DFT results

* Al2Cu (space group I4/mcm), Si_Cu-C_i pair, θ-phase, 96 lattice sites per supercell, pair distance 5.62 Å, sharing no host neighbours, C sitting next to 4 Al atoms: r2SCAN shortest carbon-aluminum distance 1.96 Å